compound  symmetry  system  method  remark  result  expt.
hafnium triselenide  P2₁/m, #11  phosphorus substitutional on selenium (P_Se), 2e Wyckoff site, (x, y, z) = (0.61, 0.25, 0.83)  r²SCAN+rVV10 with HSE06 band edges  -  ZPL position for electron capture by a center of charge 0 0.52 eV; Franck–Condon relaxation energy on electron trapping by the 0 charge state 0.25 eV; ⟨ħω⟩ (e⁻ capture, initial q = 0) 19 meV; lower-bound estimate of the Huang–Rhys parameter S for electron trapping in charge state 0 13.5; classical barrier height Eb for radiationless electron capture at defect charge 0 0.07 eV  -
cubic cerium(IV) oxide  -  aluminum at an interstitial site (Alᵢ)  r²SCAN with HSE06 band edges  further charges may be stable  unpaired-spin count for q = +3 0.00; unpaired-spin count for q = +2 1  -
MgV₄O₁₀·4H₂O(100) slab  P-1, #2  O termination above H, from the bulk band edges  r²SCAN+U  -  ionization potential 6.6 eV  -
low-temperature monoclinic barium bismuthate  P2₁/c, #14  bismuth vacancy (V_Bi), Wyckoff position 2d (0.5, 0, 0.5), growth conditions most favorable for the defect  r²SCAN with HSE06 band edges  further charges may be stable  E_f(q = +3, EF = E_VBM) 0.37 eV; E_f(q = +1, EF = E_VBM) 1.25 eV; E_f(q = 0, EF = E_VBM) 1.95 eV  -
Ca₆Se₅S(131) slab  C2/m, #12  Ca₆Se₅S termination above Ca₆Se₅S, from the bulk band edges  r²SCAN+rVV10  -  E_vac − E_CBM 2.5 eV  -
Ga₂SrGe₂O₈  P2₁/c, #14  fluorine substitutional on oxygen (F_O), 4e Wyckoff site, (x, y, z) = (0.42, 0.2, 0.58)  r²SCAN with HSE06 band edges  -  unpaired-spin count for q = +1 0.00; unpaired-spin count for q = 0 1; unpaired-spin count for q = -1 0.00  -
La₂Ba₉S₁₂(101) slab  C2/m, #12  2 S termination above Ba₉La₂S₈, from the bulk band edges  HSE06  -  E_vac − E_CBM 2.0 eV  -
BePd₂(101) slab  I4/mmm, #139  half a layer of Be termination above Pd  r2SCAN  -  work function φ 4.5 eV  -
double perovskite TaAlCa₂O₆(001) slab  -  Ca₂O₂ termination above 2 O, from the bulk band edges  r2SCAN  -  E_vac − E_CBM 0.1 eV  -
ICl3  P21/c  Cl vacancy, site 4e at 0.29 0.08 0.32, in equilibrium with the phases into which the crystal would decompose  r²SCAN+rVV10 with HSE06 band edges  -  E_f(q = +1, EF = E_VBM) 0.26 eV; E_f(q = 0, EF = E_VBM) 1.06 eV; E_f(q = -1, EF = E_VBM) 2.63 eV  -
Rh3Te4  C2/m  (20-1) surface, ending in Te over Rh, Te and Rh  r2SCAN  -  surface formation energy 0.3 J/m2  -
ε-bismuth trioxide  -  bismuth vacancy (V_Bi)  r²SCAN with HSE06 band edges  -  (+3/+2) level relative to the valence band maximum 0.32 eV; (+3/+2) level's depth below the conduction band minimum 2.95 eV; (+2/+1) level relative to the valence band maximum 0.70 eV; (+2/+1) level's depth below the conduction band minimum 2.58 eV; (+1/0) level relative to the valence band maximum 1.09 eV; (+1/0) level's depth below the conduction band minimum 2.18 eV  -
AuLaBaSeS₂  Cmcm, #63  fluorine substitutional on selenium (F_Se)  r²SCAN+rVV10 with HSE06 band edges  -  (+1/-1) level relative to the valence band maximum 1.35 eV; (+1/-1) level's depth below the conduction band minimum 1.08 eV  -
SnZnCu₂Te₂Se₂(001) slab  C2, #5  half a layer of Zn termination above Te  r²SCAN+rVV10  -  surface formation energy 0.6 J/m2  -
silicon dioxide(110) slab  Cc, #9  O termination above Si, from the bulk band edges  r2SCAN  -  ionization potential 9.8 eV  SiO2 (amorphous): ionisation energy = 9.4 eV
delta-strontium metasilicate  -  fluorine substitutional on oxygen (F_O), atomic position 2i: 0.13, 0.6, 0.06  r²SCAN with HSE06 band edges  -  (+1/-1) level relative to the valence band maximum 5.03 eV; (+1/-1) level's depth below the conduction band minimum 1.16 eV  -
CdHgTe₂(10-10) slab  P3m1, #156  HgTe termination above CdTe, from the bulk band edges  HSE06  -  ionization potential 5.5 eV  -
HfO2  Pca21  Lu on Hf's site  HSE06  the host may rearrange around Lu_Hf(+1)  magnetic moment (q = +1) 2 Bohr magnetons  -
ZnSiSb2  I-42d  Li on Zn's site  HSE06  -  (0/-1) level relative to the valence band maximum 0.01 eV; (0/-1) level's depth below the conduction band minimum 1.16 eV  -
rubidium molybdenyl iodate  Pna2₁, #33  praseodymium substitutional on rubidium (Pr_Rb)  r²SCAN with HSE06 band edges  further charges may be stable  zero-phonon line energy E_ZPL for capture of a hole by the defect with charge +1 2.86 eV; Franck–Condon shift for hole capture at charge +1 0.66 eV; free-to-bound emission peak (radiative hole capture, initial q = +1) 2.19 eV; full width at half maximum of the emission band at 300 K for hole capture at charge +1 0.55 eV  -
MoSc₂O₆(100) slab  P4₂/mnm, #136  O termination above 2 O, from the bulk band edges  HSE06  -  E_vac − E_CBM 5.4 eV  -
Rh₃GdB₂(0001) slab  P6/mmm, #191  GdB₂ termination above 3 Rh and, on the other side, 3 Rh termination above GdB₂  r2SCAN  -  average surface energy 2.42 J/m2; average tensile surface stress (τ11 + τ22)/2 1.9 N/m  -
Sr₃P₁₄  P2₁/c, #14  arsenic substitutional on phosphorus (As_P), 4e Wyckoff site, (x, y, z) = (0.43, 0.55, 0.82)  r²SCAN with HSE06 band edges  further charges may be stable  (+2/0) level relative to the valence band maximum 0.21 eV; (+2/0) level's depth below the conduction band minimum 2.33 eV  -
GaAgPdMg(111) slab  F-43m, #216  half a layer of Ag termination above Mg  r2SCAN  -  work function φ 3.8 eV  -